DFT results

| Formula | Space group | System | Method | Theoretical energy gap [eV] |
|---|---|---|---|---|
| Li2ZnSiS2Te2 | C2 | - | DFT-LDA | 1.64 |
| TiTaW | P3m1 | (11-20) surface, 6.8 Å film | r2SCAN+D3(BJ) | 0.00 |